Computed values

GGA-PBEsol gives CuNiMn4O8 (F-43m) a volume of 9.6 Å³/atom.
r²SCAN predicts that ScNbO$_4$ (Cmmm) has a hole mass (harmonic mean over directions) of 2.162 m_e.
SCAN predicts that Mg$_4$SeTe$_3$ (P3m1) has a volume of 31.6 Å³/atom.
DFT-LDA gives RbNa3O2 (P6/mmm) (remark: doubtful: it includes the strain energy of another functional's geometry) a formation energy of -1.08 eV/atom.
SevenNet-0 (machine-learned potential) gives Sr$_2$SnPbO$_6$ (Pmm2) a formation energy of -1.93 eV/atom.
GGA-PBEsol gives a two-dimensional (2D) nanosheet of TaMoS$_2$Se$_2$ a lattice constant a of 3.297 Å, a lattice constant b of 5.699 Å, a mean distance to the nearest neighbour of 2.453 Å and a height between the outermost atoms of 3.430 Å.
GGA-PBEsol predicts that CuIn2 (P-3m1) has a density of states within about 0.2 eV of the Fermi level of 0.330 states/eV per atom and a mean Fermi velocity of 11.17 10⁵ m/s.
GGA-PBEsol gives Sb2MnFeO6 (R3) (remark: not the ground state) a volume of 11.9 Å³/atom.
PBE+D3(BJ) gives a sheet of HgZnBr4 (on the lattice of HgZnCl4) an ionization energy of 6.69 eV.
GGA-PBEsol gives K$_2$TaNbO$_6$ (P4/mmm) (+1% equibiaxial strain in (001)) a lowest optical phonon at the zone centre (negative if imaginary) of -222.9 cm⁻¹, a mean electronic relative permittivity of 6.070 and a long-wavelength refractive index (mean over directions) of 2.464. When KTa0.5Nb0.5O3 (alloy) is measured, the refractive index is 2.275 (film, at 488 nm).
r²SCAN gives Hf$_3$Mo$_3$C$_2$N$_4$ (P$\bar{3}$m1) (at p = 5 GPa) a volume of 11.2 Å³/atom.
SCAN predicts that Mo$_4$Se$_5$Te$_3$ (P3m1) (+2.4% equibiaxial strain in (0001)) has a calculated band gap of 0.17 eV.